| compound | symmetry | system | functional | remark | result |
|---|---|---|---|---|---|
| the reaction chd* → cyclo[CH2CHCHCHCHCH]* + H* on Ir(111) precovered with 6.8 Cl per nm² | - | 1.03 nm² cell, chd: 1,3-cyclohexadiene | harmonic transition-state theory on optB88-vdW//rev-vdW-DF2 | the same calculation in rev-vdW-DF2 missed its lab check on clean surfaces' barriers; the barrier may be too high, as the path starts above the reactants' lowest state; the layer rearranges into a higher form than its reference, and a lower one may exist; may be too fast, as any rise to the separated fragments isn't counted | log10 of the forward rate constant in s⁻¹ at 200 °C 6.4; log10 of the forward rate constant in s⁻¹ at 300 °C 7.6; log10 of the forward rate constant in s⁻¹ at 400 °C 8.4 |
| ordered Ga<sub>0.5</sub>Al<sub>0.5</sub>Sb | P-4m2, tetragonal | F<sub>i</sub>, ordered alloy | HSE06 hybrid DFT | - | d<sub>min</sub>(F–Al), q = +1 1.75 Å; d<sub>min</sub>(F–Al), q = -1 1.94 Å |
| Ti<sub>48</sub>Si<sub>12</sub>O<sub>40</sub> in the amorphous state | - | melted and then quenched | r2SCAN on PBEsol geometries | a learned potential made the glass | approximate titanium share of the summed partial densities of states at the Fermi energy 93 %; approximate silicon share of the summed partial densities of states at the Fermi energy 2 %; approximate oxygen share of the summed partial densities of states at the Fermi energy 6 % |
| diamond cubic Si | Fd-3m | S on Si's site next to interstitial Cl, charge 0, Cs symmetry, atom: the defect's S, with 2 Si as neighbours | HSE06 at r2SCAN's lattice | - | Einstein wavenumber ν̃_E in the stiffest direction with the remaining atoms held fixed (supercell of 64 sites, one k-point) 381 cm^-1 |
| 3C-SiC | F-43m | B on C's site, net spin 1 μB at charge 0 and 0 μB at charge -1 | DD-r2SCAN + one-dimensional multiphonon theory with HSE06 coupling | the carrier changes its orbital on the way; other routes probably dominate; such values missed their lab check badly, and real capture can be far faster | electron-capture cross section of the 0 charge state at 300 K, direct multiphonon process 1.9e-22 cm² |
| formation of [Zr(C<sub>2</sub>H<sub>4</sub>NO<sub>2</sub>)(OH)(H<sub>2</sub>O)<sub>4</sub>]²⁺ from [Zr(OH)<sub>2</sub>(H<sub>2</sub>O)<sub>6</sub>]²⁺ and C<sub>2</sub>H<sub>5</sub>NO<sub>2</sub> with release of 3 H<sub>2</sub>O in aqueous solution | - | ligand, in any protonation state: acetohydroxamate | ωB97M-V/SMD//B3LYP-D4 with no outer waters | not checked against measurements, and ωB97M-V/SMD's mean absolute error on binding constants is 9.3 log units | log_10 K (25 °C) 12.4; ΔG°_rxn(25 °C) -70.6 kJ/mol |
| beta-N<sub>4</sub>Si<sub>3</sub> | P6<sub>3</sub>/m, hexagonal | Ti<sub>Si</sub>-Mg<sub>Si</sub>, μ<sub>tot</sub>(q = -1) = 1 μB, μ<sub>tot</sub>(q = -2) = 0 μB | HISS | such values missed their lab check | emission bandwidth at 0 K for electron capture by a center of charge -1 0.71 eV; emission linewidth at 0 K for hole capture by the -2 charge state 0.64 eV |
| α-cristobalite SiO2(101) with 4.9 single silanols per nm² | - | band of the torsion of OH bonded to Si (one mode per cell) at the reacting site before the step Hf-O-H* + ZrCl4 → Hf-O-ZrCl3* + HCl (earlier: HfCl4 binds at O-H and loses Cl as HCl, then H2O replaces the grafted group's Cl with OH, releasing HCl (three times)), 1.6 nm² cell | rev-vdW-DF2 | not checked against measurements | IR intensity per cell with the field normal to the surface 18 km/mol |
| amorphous oxide with a metal composition of In:Ga:Zn = 5:1:3 | - | O atom (neighbours Zn at 1.90 Å (which has 4 O), Zn at 2.01 Å (4 O), Zn at 2.03 Å (4 O), In at 2.29 Å (5 O); 3.36 Å from the defect) at an O vacancy (charge +2; the missing O was bonded to 2 In and 2 Zn; nearest metals In at 2.1 Å, Zn at 2.4 Å, In at 2.6 Å, Zn at 2.8 Å and Zn at 2.8 Å), 1 eV broadening applied, energy calibrant: measured ZnO peak | r2SCAN with a full core hole | not checked against measurements; a learned potential made the glass; includes a lasting rearrangement of the glass | X-ray absorption cross-section σ at O K-edge peak 1 of 3 1.15 Mb; O K-edge absorption cross section at the 2nd of 3 peaks 0.89 Mb; O K-edge XANES intensity at the top of peak 3 of 3 (as a cross section) 0.38 Mb |
| ruthenium (10-10) surface, bare before adsorption, with 6.5 × 10¹⁴ F atoms/cm² adsorbed | - | reaction 1/2 F2(g) → F(surface), in-plane supercell area: 0.92 nm2 | RPBE//r2SCAN+rVV10 | r2SCAN+rVV10 missed its lab check; its electronic state is in doubt; r2SCAN+rVV10's magnetism here may be an artefact | mean ΔE<sub>rxn</sub> from zero up to this coverage -2.92 eV; mean reaction energy between 4.4 nm⁻² and this coverage -2.64 eV |
| bare Si0.5Ge0.5(100), with buckled dimers (p(2×2)) | - | O atom (bonded to C, and to Si of the surface) of intact adsorbed acetylacetone (enol), coverage 0.82 per nm² | PBEsol ΔSCF on r2SCAN+rVV10 geometries | one random arrangement of the alloy | O 1s BE (vs. E<sub>vac</sub> of the adsorbate-free surface, one-point calibration to experiment) 536.87 eV |
| reaction Ti(CH3CH(CH3)O)4* → Ti(CH3CH(CH3)O)3(CH3C(CH3)O)* + H* on Si-terminated C54-TiSi2(111) precovered with 7.7 CH3 per nm² | - | periodic surface cell of 1.82 square nanometres | harmonic transition-state theory on RPBE//rev-vdW-DF2 | the surface itself rearranges; an adsorbed state may be short-lived; a lower path may have been missed; may be too fast, as any rise to the separated fragments isn't counted; the reactant is unbound in this method, so this means little | log10 of the forward rate constant in s⁻¹ at 200 °C -12.3; log10 of the forward rate constant in s⁻¹ at 300 °C -7.8; log10 of the forward rate constant in s⁻¹ at 400 °C -4.7 |
| OH-terminated α-Al<sub>2</sub>O<sub>3</sub>(1-102) with 4.1 terminal OH nm⁻² and 4.1 bridging OH nm⁻² | - | band of the bend of OH bonded to Al (4 modes per cell) at the reacting site before the step O-H* + HfCl4 → O-HfCl3* + HCl, slab model with a cell area of 1.2 nm² | r2SCAN+rVV10 | such values missed their lab check in r2SCAN+rVV10 | intensity-weighted mean harmonic frequency 758 cm^-1; ν̃_harm with H replaced by ²H 588 cm^-1 |
| HCOOH* dissociation into COOH* + H* on the Rh(111) surface at an acac coverage of 1.9 nm⁻² | - | 1.57 nm² cell, acac: acetylacetonate | r2SCAN+rVV10//rev-vdW-DF2 | the same calculation in rev-vdW-DF2 missed its lab check on clean surfaces' barriers; the slab's lower magnetic state isn't used | forward activation barrier from the adsorbed reactant 0.29 eV; reverse activation barrier from the separately adsorbed products 1.20 eV |
| Ti at the coherent interface of Cu(111) with two sheets of h-BN | - | most stable site, one solute atom per 0.66 nm², matched at 1:1 surface cells, rotated by 0°, BN strained by 0.7% and 0.7% | r2SCAN+rVV10 | an idealized interface, with no sites tried inside the BN | distance between the titanium solute and its closest copper neighbor 2.52 Å; Bader charge of the Ti solute 1.40 e; μ<sub>Hirshfeld</sub>(Ti solute) 0.00 μB; Voronoi volume of the Ti solute 11.9 Å3 |
| amorphous oxide of Ga and Zn in the atomic ratio 1:5 | - | O atom (bonded to 1 Ga and 3 Zn; 3.56 Å from the defect) at interstitial H (charge +1; as a hydroxyl; nearest metals Zn at 2.4 Å, Zn at 2.6 Å, Zn at 3.1 Å, Ga at 3.1 Å and Zn at 3.1 Å) | r2SCAN meta-GGA | not checked against measurements; a learned potential made the glass; without the cell's charged background, about 0.2 eV higher per unit of positive charge; with the core hole its sign may differ | initial-state chemical shift of the O 1s binding energy from its mean in the defect-free film 0.15 eV; change in the atom's initial-state O 1s binding energy on introducing the defect 0.01 eV |